Relaxed structures from a DFT study of In on As's site in InGaAs2 (P-4m2)

They can include metastable forms and reference structures, such as a clean host or a free molecule. Learned potentials proposed many of the starting structures, and made any amorphous part.

A periodic cell (As127Ga64In65, charge +2, net moment 2 μB), relaxed in r2SCAN:
256
Lattice="-16.6121 0 11.8449 16.6121 0 11.8449 0 16.6121 -11.8449" pbc="T T T"
As 0.006 14.533 -10.246
Ga -2.082 14.539 -8.881
Ga 2.043 14.523 -8.843
In -4.155 12.461 -5.92
In -0.015 12.458 -5.908
In 4.143 12.459 -5.9
As -8.292 14.5 -4.381
As -0.003 6.23 -4.328
As -4.152 10.383 -4.327
As -0.004 10.378 -4.32
As 4.149 10.38 -4.314
As -4.171 14.541 -4.32
As -0.014 14.537 -4.314
As 4.146 14.537 -4.309
As 8.312 14.537 -4.309
Ga -2.075 6.231 -2.961
Ga 2.071 6.243 -2.97
Ga -2.08 10.381 -2.961
Ga 2.07 10.383 -2.957
Ga 6.229 10.407 -2.962
Ga -6.251 14.504 -2.968
Ga -2.095 14.533 -2.955
Ga 2.063 14.536 -2.953
Ga 6.229 14.541 -2.955
Ga 10.395 14.536 -2.953
As -2.077 8.306 -1.601
As 2.071 8.306 -1.597
As -6.226 12.445 -1.6
As -2.081 12.458 -1.599
As 2.07 12.458 -1.598
As 6.229 12.47 -1.595
In -4.15 4.155 -0.001
In -0.005 4.159 0.003
In 4.142 4.184 -0.011
In -8.301 8.303 -0.002
In -4.149 8.31 -0.001
In -0.005 8.302 -0.001
In 4.146 8.309 -0.003
In -8.297 12.426 -0.012
In -4.149 12.453 0.003
In -0.004 12.457 -0.001
In 4.148 12.458 -0.006
In 8.31 12.458 -0.006
As -4.147 2.077 1.593
As 0.006 2.079 1.598
As -8.302 6.229 1.593
As -4.146 6.233 1.592
As -0.003 6.23 1.602
As 4.151 6.238 1.607
As 8.307 6.239 1.607
As -12.461 10.374 1.607
As -8.305 10.373 1.607
As -4.151 10.383 1.602
As -0.008 10.38 1.593
As 4.148 10.383 1.593
As 8.31 10.383 1.593
As 12.466 10.38 1.593
As -4.161 14.533 1.598
As -0.007 14.536 1.594
As 4.148 14.535 1.589
As 8.31 14.535 1.589
As 12.465 14.536 1.594
As 4.157 2.151 1.658
As -12.456 14.462 1.659
As -8.313 14.46 1.658
Ga -6.223 6.242 2.946
Ga 2.069 10.37 2.947
Ga 6.229 10.368 2.942
Ga 10.389 10.37 2.946
Ga 2.074 14.537 2.95
Ga 6.229 14.531 2.938
Ga 10.384 14.537 2.949
Ga -2.082 2.074 2.964
Ga 2.043 2.089 3.002
Ga 6.227 2.096 3.028
Ga -2.079 6.23 2.964
Ga 2.069 6.23 2.963
Ga 6.229 6.23 2.965
Ga 10.389 6.23 2.963
Ga -10.384 10.382 2.965
Ga -6.223 10.382 2.963
Ga -2.075 10.383 2.964
Ga 14.533 10.383 2.964
Ga -10.385 14.515 3.028
Ga -6.197 14.524 3.002
Ga -2.073 14.539 2.964
As -2.078 0 4.326
As 2.074 0 4.338
As -2.077 4.15 4.324
As -6.208 4.159 4.298
As 2.069 4.166 4.345
As -10.383 8.306 4.322
As -6.224 8.308 4.321
As -2.077 8.306 4.323
As 2.07 8.305 4.321
As 6.229 8.306 4.323
As 10.388 8.305 4.321
As -14.543 12.447 4.345
As -6.224 12.447 4.345
As -2.077 12.463 4.325
As 2.055 12.453 4.3
As 6.229 12.451 4.297
As 10.404 12.453 4.299
As 14.535 12.463 4.325
As 6.229 4.174 4.36
As -10.383 12.438 4.361
In -4.159 0 5.92
In -0.012 0 5.935
In 4.145 0 5.943
In 8.312 0 5.943
In -8.295 4.209 5.865
In -4.155 4.152 5.924
In -0.015 4.155 5.937
In 4.143 4.153 5.944
In 8.315 4.153 5.944
In 12.473 4.155 5.937
In -12.465 8.322 5.911
In -8.302 8.322 5.911
In -4.15 8.308 5.921
In -0.004 8.305 5.921
In 4.147 8.29 5.912
In 8.31 8.29 5.912
In 12.462 8.305 5.921
In 16.608 8.307 5.921
In 4.141 12.405 5.867
In 8.317 12.403 5.865
In -8.297 12.459 5.945
In -4.139 12.458 5.937
In 0.001 12.461 5.925
As -12.473 2.111 7.466
As -8.292 2.113 7.463
As -4.17 2.071 7.525
As -0.015 2.076 7.53
As 4.146 2.075 7.536
As 8.312 2.075 7.536
As 12.472 2.075 7.53
As -12.463 6.243 7.513
As -8.303 6.243 7.512
As -4.152 6.23 7.517
As -0.004 6.235 7.525
As 4.148 6.232 7.531
As 8.309 6.232 7.531
As 12.461 6.235 7.525
As -8.303 10.38 7.531
As -4.151 10.378 7.525
As -0.003 10.383 7.517
As 4.149 10.369 7.513
As 8.309 10.369 7.513
As -4.14 14.537 7.53
As 0.017 14.541 7.526
As 4.139 14.501 7.466
Ga -10.381 2.335 8.747
Ga 6.231 14.277 8.747
Ga -14.515 2.107 8.879
Ga -6.251 2.108 8.877
Ga -2.095 2.08 8.889
Ga 2.063 2.076 8.892
Ga 6.229 2.071 8.89
Ga 10.394 2.076 8.892
Ga -6.226 6.243 8.875
Ga -2.08 6.231 8.884
Ga 2.07 6.229 8.888
Ga 6.229 6.205 8.883
Ga 10.388 6.229 8.888
Ga -10.383 6.313 8.858
Ga 6.229 10.299 8.858
Ga -6.225 10.383 8.888
Ga -2.075 10.382 8.884
Ga 2.071 10.369 8.876
Ga 10.386 10.369 8.875
Ga -2.059 14.533 8.89
Ga 2.097 14.505 8.879
In -10.386 0 10.031
As -6.358 0 10.228
As -2.134 0 10.248
As 6.229 4.141 10.25
As -14.541 4.166 10.245
As -6.226 4.167 10.245
As -2.081 4.155 10.246
As 2.07 4.154 10.247
As 10.388 4.154 10.247
As 14.539 4.155 10.246
As -10.384 4.255 10.246
As -6.226 8.306 10.248
As -2.077 8.306 10.244
As 2.071 8.306 10.248
As 10.387 8.306 10.248
As 2.071 12.446 10.245
As 6.228 12.356 10.247
As -6.224 12.458 10.247
As -2.074 12.458 10.246
As 2.048 0 10.251
As 6.229 0 10.252
As 10.409 0 10.251
As -10.383 8.345 10.254
As 6.229 8.267 10.254
In -0.038 0 11.846
In 4.139 0 11.839
In 8.319 0 11.839
In 12.496 0 11.845
In -8.297 4.186 11.833
In -4.149 4.159 11.848
In -0.004 4.155 11.844
In 4.148 4.154 11.839
In 8.31 4.154 11.839
In -8.301 8.309 11.842
In -4.149 8.302 11.844
In -0.005 8.31 11.844
In 4.146 8.303 11.842
In 4.142 12.428 11.834
In -4.15 12.457 11.844
In -0.005 12.453 11.848
In -16.546 0 11.853
In -4.22 0 11.852
In -12.508 0 12.077
In -8.248 -0.001 12.08
As -4.161 2.079 13.443
As -0.007 2.077 13.438
As 4.148 2.077 13.434
As 8.31 2.077 13.434
As -4.151 6.23 13.447
As -0.008 6.233 13.438
As 4.148 6.229 13.438
As -0.003 10.383 13.447
As -8.313 2.151 13.502
Ga -6.198 2.088 14.846
Ga -2.073 2.074 14.808
Ga 2.074 2.075 14.794
Ga 6.229 2.081 14.783
Ga 10.384 2.075 14.794
Ga -2.075 6.23 14.809
Ga 2.069 6.242 14.791
Ga 6.229 6.244 14.786
Ga 2.069 10.382 14.808
As 6.229 0 16.142
As 2.055 4.159 16.144
As 6.229 4.161 16.142
As -10.383 0 16.194
As -6.229 0 16.182
As -2.077 0 16.171
As 2.073 0 16.161
As 10.385 0 16.16
As -2.078 4.149 16.169
As -6.224 4.165 16.189
As -2.077 8.306 16.168
As 2.07 8.308 16.166
In 4.163 0 17.738
In 8.295 0 17.737
In 4.141 4.208 17.711
In -4.143 0 17.78
In 0.005 0 17.765
In 0.001 4.152 17.769
As 0.017 2.071 19.37
Ga -2.059 2.079 20.734
As -2.021 0 22.093
As 2.204 0 22.076

A periodic cell (As127Ga64In65, charge +2, net moment 2 μB), relaxed in HSE06:
256
Lattice="-16.6389 0 11.8529 16.6389 0 11.8529 0 16.6389 -11.8529" pbc="T T T"
As 0.008 14.557 -10.259
Ga -2.084 14.562 -8.888
Ga 2.046 14.544 -8.847
In -4.161 12.48 -5.925
In -0.015 12.477 -5.911
In 4.15 12.479 -5.904
As -8.299 14.525 -4.392
As -0.003 6.24 -4.336
As -4.158 10.399 -4.336
As -0.004 10.394 -4.327
As 4.156 10.397 -4.322
As -4.177 14.564 -4.327
As -0.014 14.56 -4.323
As 4.153 14.56 -4.317
As 8.325 14.56 -4.317
Ga -2.079 6.242 -2.963
Ga 2.074 6.256 -2.974
Ga -2.082 10.397 -2.963
Ga 2.074 10.4 -2.96
Ga 6.239 10.424 -2.964
Ga -6.258 14.522 -2.967
Ga -2.097 14.556 -2.957
Ga 2.067 14.56 -2.955
Ga 6.239 14.565 -2.957
Ga 10.411 14.56 -2.955
As -2.08 8.319 -1.597
As 2.075 8.321 -1.594
As -6.233 12.462 -1.597
As -2.083 12.477 -1.595
As 2.074 12.479 -1.595
As 6.239 12.491 -1.592
In -4.157 4.162 -0.001
In -0.008 4.166 0.005
In 4.144 4.196 -0.013
In -8.313 8.315 -0.003
In -4.155 8.323 -0.001
In -0.005 8.316 -0.001
In 4.153 8.324 -0.003
In -8.304 12.443 -0.013
In -4.153 12.472 0.004
In -0.003 12.477 -0.001
In 4.155 12.478 -0.006
In 8.323 12.478 -0.006
As -4.153 2.079 1.59
As 0.008 2.082 1.594
As -8.315 6.239 1.59
As -4.153 6.243 1.589
As -0.003 6.24 1.598
As 4.158 6.25 1.603
As 8.32 6.25 1.603
As -12.481 10.389 1.603
As -8.319 10.389 1.603
As -4.158 10.399 1.598
As -0.008 10.396 1.589
As 4.154 10.4 1.59
As 8.324 10.4 1.59
As 12.486 10.396 1.589
As -4.169 14.557 1.594
As -0.008 14.559 1.59
As 4.154 14.559 1.585
As 8.324 14.559 1.585
As 12.486 14.559 1.59
As 4.166 2.162 1.658
As -12.473 14.477 1.658
As -8.328 14.476 1.658
Ga -6.232 6.252 2.948
Ga 2.072 10.387 2.948
Ga 6.239 10.385 2.943
Ga 10.407 10.387 2.948
Ga 6.239 14.552 2.937
Ga -2.084 2.077 2.965
Ga 2.046 2.095 3.006
Ga 6.238 2.098 3.036
Ga -2.083 6.239 2.966
Ga 2.072 6.241 2.965
Ga 6.239 6.241 2.967
Ga 10.406 6.241 2.965
Ga -10.4 10.397 2.967
Ga -6.233 10.398 2.965
Ga -2.078 10.399 2.966
Ga 14.556 10.399 2.966
Ga -10.401 14.541 3.036
Ga -6.207 14.544 3.006
Ga -2.077 14.562 2.965
Ga 2.077 14.56 2.951
Ga 10.401 14.56 2.951
As -2.081 0 4.334
As 2.078 0 4.344
As -6.217 4.166 4.306
As -2.08 4.156 4.332
As -10.4 8.32 4.33
As -6.235 8.321 4.329
As -2.08 8.319 4.33
As 2.074 8.318 4.329
As 6.239 8.319 4.33
As 10.404 8.318 4.329
As -2.081 12.483 4.332
As 2.057 12.473 4.306
As 6.239 12.471 4.304
As 10.422 12.473 4.306
As 14.559 12.483 4.332
As 2.073 4.174 4.354
As 6.239 4.182 4.368
As -14.566 12.465 4.354
As -10.4 12.457 4.368
As -6.234 12.465 4.354
In -4.166 0 5.924
In -0.011 0 5.938
In 4.15 0 5.95
In 8.327 0 5.95
In -8.307 4.217 5.866
In -4.161 4.159 5.928
In -0.015 4.162 5.941
In 4.15 4.16 5.949
In 8.328 4.16 5.949
In 12.493 4.162 5.941
In -12.484 8.336 5.916
In -8.315 8.336 5.916
In -4.157 8.321 5.925
In -0.004 8.318 5.925
In 4.154 8.303 5.916
In 8.324 8.303 5.916
In 12.482 8.318 5.925
In 16.635 8.321 5.925
In 4.147 12.422 5.867
In 8.332 12.421 5.866
In -8.311 12.479 5.949
In -4.146 12.477 5.941
In 0 12.48 5.928
As -12.499 2.113 7.462
As -8.299 2.114 7.461
As -4.177 2.074 7.526
As -0.014 2.078 7.53
As 4.153 2.079 7.536
As 8.325 2.079 7.536
As 12.492 2.078 7.53
As -4.158 6.24 7.517
As -0.004 6.244 7.526
As 4.156 6.242 7.531
As 8.322 6.242 7.531
As 12.482 6.244 7.525
As -12.483 6.253 7.512
As -8.316 6.253 7.512
As -8.316 10.397 7.531
As -4.157 10.395 7.525
As -0.003 10.399 7.517
As 4.156 10.386 7.512
As 8.323 10.386 7.512
As 4.14 14.526 7.462
As -4.147 14.561 7.53
As 0.016 14.564 7.526
Ga -10.399 2.382 8.717
Ga 6.24 14.257 8.717
Ga -14.542 2.115 8.887
Ga -6.258 2.117 8.886
Ga -2.097 2.083 8.896
Ga 2.067 2.079 8.898
Ga 6.239 2.074 8.896
Ga 10.411 2.079 8.898
Ga -2.082 6.242 8.89
Ga 2.074 6.239 8.893
Ga 6.239 6.215 8.889
Ga 10.404 6.238 8.893
Ga -10.4 6.326 8.863
Ga -6.235 6.256 8.879
Ga 6.239 10.313 8.863
Ga -6.235 10.4 8.893
Ga -2.079 10.397 8.89
Ga 2.074 10.383 8.879
Ga 10.404 10.383 8.879
Ga 2.097 14.523 8.887
Ga -2.063 14.556 8.896
In -10.404 0 10.006
As -6.371 0 10.236
As -2.137 0 10.26
As 2.053 0 10.263
As 6.239 0 10.263
As 10.425 0 10.263
As 6.239 4.148 10.261
As -14.567 4.176 10.256
As -6.233 4.177 10.256
As -2.083 4.161 10.257
As 2.074 4.16 10.258
As 10.404 4.16 10.258
As 14.562 4.161 10.257
As -10.4 4.267 10.263
As -6.236 8.321 10.259
As -2.08 8.319 10.256
As 2.075 8.318 10.259
As 6.239 8.28 10.266
As 10.403 8.318 10.259
As -10.4 8.359 10.266
As 6.239 12.372 10.263
As -6.234 12.479 10.258
As -2.077 12.478 10.257
As 2.072 12.462 10.256
In 4.146 0 11.846
In 8.331 0 11.846
In -8.304 4.196 11.84
In 4.155 4.161 11.847
In 8.323 4.161 11.847
In 4.143 12.443 11.84
In -16.575 0 11.859
In -4.225 0 11.859
In -0.037 0 11.852
In 12.515 0 11.852
In -4.153 4.167 11.857
In -0.003 4.162 11.852
In -8.313 8.324 11.85
In -4.155 8.316 11.852
In -0.005 8.323 11.852
In 4.153 8.315 11.85
In -4.157 12.477 11.852
In -0.008 12.472 11.857
In -12.573 0 12.116
In -8.221 0 12.118
As -4.169 2.082 13.447
As -0.008 2.079 13.443
As 4.154 2.08 13.438
As 8.324 2.08 13.438
As -0.008 6.243 13.442
As 4.154 6.239 13.442
As -8.328 2.163 13.511
As -4.158 6.24 13.451
As -0.003 10.399 13.451
Ga -2.077 2.077 14.818
Ga 2.077 2.078 14.804
Ga 6.239 2.087 14.79
Ga 10.401 2.079 14.804
Ga -2.078 6.239 14.819
Ga 2.072 6.252 14.801
Ga 6.239 6.254 14.796
Ga 2.072 10.398 14.818
Ga -6.207 2.095 14.859
As -10.4 0 16.213
As -6.239 0 16.197
As -2.08 0 16.187
As 2.076 0 16.176
As 6.239 0 16.152
As 10.402 0 16.176
As -6.234 4.173 16.207
As -2.081 4.156 16.185
As 2.057 4.166 16.159
As 6.239 4.168 16.157
As -2.08 8.319 16.183
As 2.074 8.321 16.182
In 4.172 0 17.743
In 8.306 0 17.742
In 4.147 4.217 17.72
In -4.15 0 17.791
In 0.005 0 17.777
In 0 4.159 17.781
As 0.016 2.074 19.379
Ga -2.064 2.083 20.748
As -2.024 0 22.113
As 2.211 0 22.091

A periodic cell (As127Ga64In65, charge +2), relaxed in HSE06:
256
Lattice="-16.6389 0 11.8529 16.6389 0 11.8529 0 16.6389 -11.8529" pbc="T T T"
As -0.002 14.554 -10.265
Ga 2.041 14.541 -8.86
In -0.012 12.479 -5.918
In 4.154 12.485 -5.916
As -0.005 6.242 -4.335
As -4.156 10.398 -4.335
As -0.001 10.398 -4.331
As 4.158 10.407 -4.33
As -8.339 14.525 -4.345
As -4.169 14.559 -4.332
As -0.007 14.561 -4.329
As 4.155 14.561 -4.323
As 8.323 14.561 -4.323
Ga -2.081 6.242 -2.964
Ga 2.076 6.266 -2.976
Ga -2.08 10.397 -2.964
Ga 2.078 10.409 -2.964
Ga 6.239 10.452 -2.966
Ga -6.259 14.501 -2.99
Ga -2.09 14.552 -2.963
Ga 2.072 14.561 -2.958
Ga 6.239 14.574 -2.958
Ga 10.406 14.561 -2.958
As -2.08 8.32 -1.598
As 2.076 8.33 -1.596
As -6.227 12.454 -1.6
As -2.075 12.477 -1.596
As 2.078 12.483 -1.594
As 6.239 12.509 -1.59
In -4.164 4.158 0.003
In -0.014 4.171 -0.001
In 4.137 4.226 -0.018
In -4.157 8.317 -0.003
In -0.004 8.322 -0.003
In 4.153 8.338 -0.003
In 8.325 8.338 -0.003
In -8.298 12.414 -0.018
In -4.147 12.468 -0.001
In 0.003 12.481 0.003
In 4.157 12.486 0
In 8.321 12.486 0
In 12.475 12.481 0.003
As -4.164 2.078 1.598
As -0.002 2.085 1.588
As 4.172 2.163 1.625
As -8.317 6.231 1.595
As -4.158 6.239 1.592
As -0.006 6.244 1.594
As 4.152 6.265 1.608
As 8.326 6.265 1.608
As -12.487 10.374 1.608
As -8.313 10.374 1.608
As -4.155 10.395 1.594
As -0.003 10.4 1.592
As 4.156 10.408 1.595
As 8.322 10.408 1.595
As 12.481 10.4 1.592
As -12.467 14.477 1.625
As -8.333 14.477 1.625
As -4.159 14.554 1.588
As 0.003 14.561 1.598
As 4.158 14.562 1.596
As 8.32 14.562 1.596
As 12.475 14.561 1.598
Ga -2.091 2.078 2.966
Ga 2.041 2.098 2.993
Ga 6.239 2.079 3.019
Ga -6.236 6.244 2.956
Ga -2.084 6.241 2.964
Ga 2.066 6.249 2.964
Ga 6.239 6.246 2.963
Ga 10.411 6.249 2.964
Ga -10.4 10.393 2.963
Ga -6.227 10.39 2.964
Ga -2.077 10.398 2.964
Ga 2.075 10.395 2.956
Ga 6.239 10.391 2.953
Ga 10.403 10.395 2.956
Ga 14.555 10.398 2.964
Ga -6.202 14.541 2.993
Ga -10.4 14.56 3.018
Ga -2.07 14.561 2.966
Ga 2.085 14.561 2.967
Ga 6.239 14.555 2.955
Ga 10.393 14.562 2.967
Ga 14.548 14.561 2.966
As -2.083 0 4.333
As 2.079 0 4.33
As -6.23 4.164 4.322
As -2.079 4.158 4.329
As 2.075 4.173 4.343
As 6.239 4.17 4.345
As -10.4 8.321 4.331
As -6.231 8.318 4.33
As -2.08 8.319 4.33
As 2.07 8.321 4.33
As 6.239 8.318 4.331
As 10.407 8.321 4.33
As -14.564 12.466 4.343
As -10.4 12.469 4.345
As -6.236 12.466 4.343
As -2.082 12.481 4.329
As 2.069 12.475 4.322
As 6.239 12.472 4.318
As 10.409 12.475 4.322
As 14.56 12.481 4.329
In -4.166 0 5.926
In -0.009 0 5.931
In 4.145 0 5.945
In 8.333 0 5.945
In -8.317 4.199 5.897
In -4.16 4.164 5.924
In -0.012 4.16 5.935
In 4.154 4.154 5.937
In 8.324 4.154 5.937
In 12.49 4.16 5.935
In -12.487 8.339 5.914
In -8.313 8.339 5.914
In -4.155 8.321 5.926
In -0.006 8.318 5.926
In 4.152 8.3 5.914
In 8.326 8.3 5.914
In 12.484 8.318 5.926
In 16.633 8.321 5.926
In 4.156 12.44 5.897
In 8.322 12.44 5.897
In -8.315 12.485 5.937
In -4.149 12.479 5.935
In -0.001 12.475 5.924
In 12.479 12.475 5.924
As -12.461 2.114 7.508
As -8.339 2.114 7.509
As -4.169 2.08 7.52
As -0.007 2.078 7.524
As 4.155 2.078 7.53
As 8.323 2.078 7.53
As 12.485 2.078 7.524
As -4.156 6.241 7.518
As -0.001 6.241 7.522
As 4.158 6.232 7.523
As 8.32 6.232 7.523
As 12.479 6.241 7.522
As -12.484 6.264 7.511
As -8.316 6.264 7.511
As -8.319 10.407 7.523
As -4.16 10.398 7.522
As -0.005 10.398 7.518
As 4.155 10.375 7.511
As 8.323 10.375 7.511
As 4.178 14.525 7.508
As -4.154 14.561 7.524
As 0.008 14.559 7.52
Ga -14.54 2.138 8.863
Ga -6.259 2.138 8.863
Ga -2.09 2.087 8.89
Ga 2.072 2.078 8.895
Ga 6.239 2.065 8.895
Ga 10.406 2.078 8.895
Ga 14.568 2.087 8.89
Ga -10.4 2.399 8.905
Ga -2.08 6.242 8.889
Ga 2.078 6.23 8.889
Ga 6.239 6.187 8.887
Ga 10.4 6.23 8.889
Ga -6.237 6.266 8.877
Ga -10.4 6.383 8.859
Ga 6.239 10.256 8.859
Ga -6.239 10.409 8.889
Ga -2.081 10.397 8.889
Ga 2.076 10.372 8.877
Ga 10.402 10.373 8.877
Ga 6.239 14.239 8.905
Ga 2.098 14.501 8.863
Ga -2.071 14.552 8.89
In -10.4 -0.001 9.939
As -6.294 0 10.193
As -2.105 0 10.25
As 2.065 0 10.261
As 6.239 0 10.266
As 10.413 0 10.261
As 6.239 4.13 10.263
As -14.573 4.185 10.253
As -6.227 4.185 10.253
As -2.075 4.162 10.257
As 2.078 4.156 10.259
As 10.4 4.156 10.259
As 14.553 4.162 10.257
As -10.4 4.376 10.287
As 6.239 8.238 10.267
As -6.236 8.33 10.257
As -2.08 8.32 10.255
As 2.076 8.309 10.257
As 10.402 8.309 10.257
As -10.4 8.401 10.266
As 6.239 12.263 10.287
As -6.239 12.483 10.259
As -2.086 12.477 10.257
As 2.066 12.454 10.253
In -8.298 4.226 11.835
In 4.153 8.301 11.85
In 8.325 8.301 11.85
In 4.137 12.413 11.835
In -16.624 0 11.856
In -4.175 0 11.856
In -0.017 0 11.857
In 4.151 0 11.853
In 8.327 0 11.853
In 12.495 0 11.857
In -4.147 4.171 11.852
In 0.003 4.158 11.856
In 4.157 4.153 11.853
In 8.321 4.153 11.853
In -4.157 8.322 11.85
In -0.004 8.317 11.85
In -0.014 12.468 11.852
In -12.787 0 12.128
In -8.012 0 12.128
As -4.159 2.085 13.441
As 4.158 2.077 13.449
As 8.32 2.077 13.449
As -4.155 6.244 13.447
As -0.003 6.239 13.445
As 4.156 6.231 13.448
As -0.006 10.395 13.447
As 0.003 2.078 13.45
As -8.333 2.163 13.478
Ga -6.202 2.098 14.846
Ga -2.07 2.078 14.819
Ga 2.085 2.077 14.82
Ga 6.239 2.084 14.808
Ga 10.393 2.078 14.82
Ga -2.077 6.241 14.817
Ga 2.075 6.244 14.809
Ga 6.239 6.248 14.805
Ga 2.067 10.39 14.817
As -10.4 0 16.21
As -6.24 0 16.183
As -2.078 0 16.186
As 2.09 0 16.199
As 6.239 0 16.175
As 10.388 0 16.199
As -6.236 4.173 16.196
As -2.082 4.158 16.182
As 2.069 4.164 16.175
As 6.239 4.167 16.171
As -2.08 8.32 16.182
As 2.07 8.318 16.183
In 4.156 4.199 17.75
In -4.151 0 17.784
In 0.005 0 17.779
In 4.181 0 17.784
In 8.297 0 17.784
In -0.001 4.164 17.777
As 0.008 2.08 19.373
As 2.134 0 22.046
As -2.056 0 22.103
